Simulation summary

Within HSE06, CdZn3Se3Te (space group Imm2) is found to have a calculated bandgap energy of 1.47 eV. Within HSE06, HfCu2SSe2 (space group C2/m, no. 12) is found to have a lattice parameter a of 18.81 Å, a b-axis length of 3.821 Å, a lattice parameter c of 6.834 Å, a calculated density of 6.729 g/cm³, an avg. NN distance r_NN of 2.405 Å and a conventional unit cell angle β of 95.18 degrees. Within r²SCAN+D3(BJ), InNbS3 (space group P21/m) (+1% biaxial strain in the (100) plane, other dimensions held) is found to have an avg. NN distance r_NN of 2.627 Å, a minimum distance from Nb to its nearest neighbors of 2.536 Å and a longest Nb–X distance (X = first-shell neighbor) of 2.631 Å. Within MACE-MPA-0 (machine-learned potential), DyHO2 (space group P2_1/m, no. 11) is found to have a volume of 11.3 Å³ per atom.